First-principles data

bare Si(001)-2×1 in a supercell containing four dimers, neutral In atom on Si's site, periodic surface cell, 1.18 nm² | r2SCAN+rVV10 (remark: this method missed its lab check; may include the trapping of the dopant's carrier) | E$_{seg}$(9→1), top layer, negative = favourable -1.58 eV | energy of the atom in the second layer relative to the ninth layer -0.91 eV | E$_{seg}$(9→3), inter-row site, negative = favourable -0.53 eV | third-layer segregation energy under a dimer row, referenced to the ninth layer, negative if favourable -0.92 eV | energy of the atom in the fourth layer between the dimer rows relative to the ninth layer -0.32 eV | E$_{seg}$, 9th → 4th layer, under a dimer row (negative if favorable) -0.26 eV
Br/Si(001)-(2×1), neutral Al atom on Si's site, periodic surface cell, 2.36 nm² | r2SCAN+rVV10 (remark: this method missed its lab check) | E$_{seg}$(9→1), top layer, negative = favourable -0.76 eV | energy of the atom in the second layer relative to the ninth layer -0.02 eV | E$_{seg}$(9→3), inter-row site, negative = favourable -0.22 eV | third-layer segregation energy under a dimer row, referenced to the ninth layer, negative if favourable 0.11 eV | energy of the atom in the fourth layer between the dimer rows relative to the ninth layer -0.15 eV | E$_{seg}$, 9th → 4th layer, under a dimer row (negative if favorable) 0.10 eV
2×1-reconstructed clean Si(001) surface at −3.0% biaxial in-plane strain, neutral Bi atom on Si's site, periodic surface cell, 2.22 nm² | HSE06-D3(BJ)//r2SCAN+rVV10 (remark: r2SCAN+rVV10 missed its lab check; its electronic state is in doubt; may include the trapping of the dopant's carrier) | E$_{seg}$(9→1), top layer, negative = favourable -2.38 eV | energy of the atom in the second layer relative to the ninth layer -0.73 eV | E$_{seg}$(9→3), inter-row site, negative = favourable -0.45 eV | third-layer segregation energy under a dimer row, referenced to the ninth layer, negative if favourable -0.30 eV | energy of the atom in the fourth layer between the dimer rows relative to the ninth layer -0.44 eV | E$_{seg}$, 9th → 4th layer, under a dimer row (negative if favorable) -0.21 eV
C(001)-(2×1):H, neutral Si atom on C's site, periodic surface cell, 1.01 nm² | RPBE//r2SCAN+rVV10 (remark: r2SCAN+rVV10 missed its lab check) | E$_{seg}$(9→1), top layer, negative = favourable -3.07 eV | energy of the atom in the second layer relative to the ninth layer -1.93 eV | E$_{seg}$(9→3), inter-row site, negative = favourable -1.76 eV | third-layer segregation energy under a dimer row, referenced to the ninth layer, negative if favourable 0.19 eV | energy of the atom in the fourth layer between the dimer rows relative to the ninth layer -1.03 eV | E$_{seg}$, 9th → 4th layer, under a dimer row (negative if favorable) 0.75 eV